monoclinic HfO2 (P21/c), vacancy of Hf next to interstitial H, net spin 0 μB at charge +1 and 1 μB at charge 0, in a metastable form at charge +1 by HISS (remark: may be a broken-symmetry spin state; the host itself traps this carrier about as well; this method missed its lab check) → (+1/0) donor level above the valence band 0.68 eV, (+1/0) donor level below the conduction band 5.90 eV